Simulation summary

r2SCAN meta-GGA run on Sn₃PtIr₂ [P6₃/mcm, No. 193] finished: enthalpy of formation = -0.39 eV atom⁻¹
r2SCAN+rVV10 run on cubic perovskite TaKO₃ finished: mass per unit volume = 7.05 g/cc, signed distance to the hull of all other phases (positive above) = -95 meV atom⁻¹, E_coh = 6.55 eV atom⁻¹; vs experiment: density = 7.015 g/cm³ (cubic, single crystal)
the study of adsorption in HSE06+D4 (starting from r2SCAN+rVV10's structures) run on V₂Ni₂AgNaO₈ [P2₁/m, No. 11], (201̄) surface plane finished: ΔE_ads(CO) at the HSE06-D4 level = -0.67 eV
r2SCAN meta-GGA run on Ru₂Pb₂O₇ pyrochlore finished: mass per unit volume = 8.77 g/cc, signed distance to the hull of all other phases (positive above) = 30 meV atom⁻¹, E_coh = 4.65 eV atom⁻¹, density of states at the Fermi energy = 0.48 per eV per atom